{"formula": "Co1 La1 Si3", "sg": "#107", "xc": "r²SCAN", "ħω_p (r²SCAN) [eV]": 3.84, "ρ(300 K) for 8 nm × 8 nm wire from r2SCAN [μΩ cm]": 44.3, "phonon-limited resistivity at 77 K from the Ziman formula (r2SCAN) [μΩ cm]": 2.81, "phonon-limited TCR at 300 K [% per K]": 0.40, "Drude relaxation time at 300 K (r2SCAN) [fs]": 11.9, "resistivity ratio of the least conductive to the most conductive direction at the r2SCAN level": 1.21}
{"formula": "cotunnite-type SnCl2", "xc": "r2SCAN+rVV10", "density [g/cc]": 3.90, "cohesion energy [eV atom⁻¹]": 3.24, "expt.": "density = 3.95 g/cm³ (orthorhombic, 298 K), cohesive energy = 3.13 eV per atom (heats of formation)"}
{"formula": "F4 O2 Pb1 U1", "sg": "#12", "xc": "r²SCAN", "density [g/cc]": 6.81, "energy above the convex hull of competing phases [meV per atom]": -17, "cohesion energy [eV atom⁻¹]": 5.33}
{"formula": "Al4 Co1 Li1 Ni1", "sg": "#123", "xc": "r²SCAN", "enthalpy of formation [eV atom⁻¹]": -0.37}
{"formula": "Ag2 Cd1 Cs2", "sg": "#71", "xc": "r²SCAN", "density [g/cc]": 5.42, "energy above the convex hull of competing phases [meV per atom]": 75, "cohesion energy [eV atom⁻¹]": 1.60, "density of states at the Fermi energy [per eV per atom]": 0.61}
{"formula": "Tl3AsSe3", "sg": "R3m", "xc": "DD-r2SCANH with spin-orbit coupling", "computed band gap [eV]": 1.07, "expt.": "band gap = 1.3 eV"}
{"formula": "Cu1 K1 P2 Se5", "sg": "#14", "xc": "r2SCAN+rVV10", "averaged effective mass of the heavier carrier type (electron or hole) [m_e]": 2.69}
{"formula": "As1 Cl1 Na2 S2", "sg": "#7", "xc": "HSE", "computed lowest direct bandgap [eV]": 2.19}